Simulation summary

LuCoGa₅ (P4/mmm); PBEsol; e-ph-limited resistivity at room temperature, minimised over current direction 10.72 μΩ-cm; ratio of the largest to the smallest principal resistivity 1.90; electron-phonon resistivity at 77 K in the Ziman approximation 2.08 μΩ-cm; phonon-limited temperature coefficient of resistivity α (300 K) 0.36 % per K; τ_Drude(300 K) 16.0 fs; Drude plasma frequency ωp from PBEsol 4.90 eV
HgNbO₃ (P3̄); r2SCAN+rVV10, averaged at 300 K; average effective mass of holes 1.02 m_e
Na₃AlF₆ (R3); PBEsol; E_f -3.12 eV per atom [observed: Na3AlF6 (cryolite, P21/c): formation enthalpy = -3284 kJ/mol (298 K)]
BaPb₂I₆ (P6̄2m); r2SCAN+rVV10; net magnetization 0.00 μ_B/atom